Calculated properties

## ZnAuF3 (space group Pca21)
r²SCAN+rVV10 results
atomic volume: 13 Å³ per atom

## BaY3Si2 (space group Imm2)
r²SCAN results
atomic volume: 34 Å³ per atom

## AuScO (space group P4/nmm)
r²SCAN results
atomic volume: 15 Å³ per atom

## BaSn2AsN (space group P-3m1)
r²SCAN results
atomic volume: 34 Å³ per atom

## InSe (indium(II) selenide) (space group I4/mmm)
r²SCAN results
atomic volume: 25 Å³ per atom

## InSnSiSb (space group Pc)
r²SCAN+rVV10 results
atomic volume: 31 Å³ per atom

## Mn2Be17 (space group R-3m)
r²SCAN results
atomic volume: 8 Å³ per atom

## ScFe4Si2 (space group Pnnm), non-spin-polarized
r²SCAN results
atomic volume: 12 Å³ per atom